Calculated properties

HSE06 ΔSCF predicts that a Ge atom (bonded to 1 F at 1.75 Å and 3 Ge at 2.40 to 2.44 Å; bonded to the added F; 1.1 Å into the Ge from the interface) at a Ge dangling bond (backed by three Ge) with added F (charge 0; 0.7 Å into the Ge from the interface) in a stack of nitrided GeO2 on Ge(001) (remark: atoms' shifts narrowly missed their lab check; one small model of the interface) has a core-level Ge 2p binding-energy shift (relative to the same atom without the defect) of 0.66 eV.
HSE06 ΔSCF on r2SCAN geometries predicts that In on Ge's site next to In on Ge's site in diamond-cubic Ge (Fd-3m) (at the measured lattice, charge 0, atom: Ge with 3 Ge at 2.43 to 2.46 Å and 1 In at 2.54 Å, 2.5 Å from the defect) (remark: such values missed their lab check; one k-point can split like atoms by about 0.3 eV) has a core-level Ge 2p binding-energy shift (relative to the perfect crystal) of -0.34 eV.
PBEsol ΔSCF on HSE06 geometries gives a Ge atom (bonded to 4 Si at 2.39 to 2.40 Å; 3.9 Å from the defect's centre; 0.7 Å into the Si0.5Ge0.5 from the interface) at a Si vacancy (charge 0; 3.5 Å into the Si0.5Ge0.5 from the interface) in a stack of Si0.5Ge0.5 grown pseudomorphically on Si(001) (remark: atoms' shifts narrowly missed their lab check; one small model of the interface) a core-level Ge 2p binding-energy shift (relative to the same atom without the defect) of -0.13 eV, an initial-state part of the Ge 2p shift (relative to the same atom without the defect) of -0.07 eV and a final-state (screening) part of the Ge 2p shift (relative to the same atom without the defect) of -0.06 eV.
PBEsol ΔSCF on HSE06 geometries predicts that a Ge atom (bonded to 3 Si at 2.37 to 2.40 Å and 1 Ge at 2.40 Å; 6.1 Å from the defect's centre; 7.4 Å into the Si0.5Ge0.5 from the Si0.5Ge0.5/SiO2 interface at the channel's upper face) at interstitial H (charge -1; 7.2 Å into the Si0.5Ge0.5 from the Si0.5Ge0.5/SiO2 interface at the channel's upper face) in a stack of HfO2/SiO2 on s-Si0.5Ge0.5(001) (pseudomorphic to Si) (remark: atoms' shifts narrowly missed their lab check; one small model of the interface; the alloy is an ordered stand-in) has a core-level Ge 2p binding-energy shift (relative to the mean line inside the Si0.5Ge0.5 without the defect) of -0.14 eV, an initial-state part of the Ge 2p shift (relative to the mean line inside the Si0.5Ge0.5 without the defect) of -0.13 eV and a final-state (screening) part of the Ge 2p shift (relative to the mean line inside the Si0.5Ge0.5 without the defect) of -0.01 eV.
r2SCAN ΔSCF on HSE06 geometries gives a Ge atom (bonded to 4 Si at 2.39 to 2.53 Å; 2.3 Å from the defect's centre; 0.5 Å into the Si0.75Ge0.25 from the interface) at a Ge vacancy (charge 0; 2.1 Å into the Si0.75Ge0.25 from the interface) in a stack of SiO2 on Si0.75Ge0.25(001) strained to Si (remark: atoms' shifts narrowly missed their lab check; one small model of the interface; the alloy is an ordered stand-in) a core-level Ge 2p binding-energy shift (relative to the same atom without the defect) of -0.21 eV.
r2SCAN ΔSCF predicts that a Ca–Ge defect pair (Ca(Ga)–Ge(Ga)) in beta-Ga2O3 (C2/m) (charge 0, on the Ga site with 6 O at 1.94 to 2.07 Å and the Ga site with 4 O at 1.84 to 1.87 Å, atom: Ge with 4 O at 1.73 to 1.78 Å, part of the defect) (remark: such values missed their lab check) has a core-level Ge 2p binding-energy shift (relative to Ge on Ga's site at charge +1) of -0.42 eV, an initial-state part of the Ge 2p shift (relative to Ge on Ga's site at charge +1) of -0.44 eV and a final-state (screening) part of the Ge 2p shift (relative to Ge on Ga's site at charge +1) of 0.02 eV.
PBEsol ΔSCF on r2SCAN geometries gives a Ge–Sr defect pair (Ge(Zr)–Sr(Zr)) in m-ZrO2 (charge -2, atom: Ge with 6 O at 1.81 to 2.07 Å, part of the defect) (remark: such values missed their lab check) a core-level Ge 2p binding-energy shift (relative to Ge on Zr's site at charge 0) of -0.43 eV.
PBEsol ΔSCF on r2SCAN geometries predicts that a Ge–F defect pair (Ge(Si)–F(i)) in 4H-SiC (4H polytype, charge -1, on the Si site with 4 C at 1.88 to 1.89 Å, atom: Ge with 4 C at 1.96 to 1.98 Å, part of the defect) (remark: such values missed their lab check) has a core-level Ge 2p binding-energy shift (relative to Ge on Si's site at charge 0) of -0.42 eV.